First-principles data

| Compound | Space group | Functional | Elastic tensor component C15 [GPa] |
|---|---|---|---|
| AlCr2VO6 | R3 | r2SCAN+U and HSE06 | 8.9 |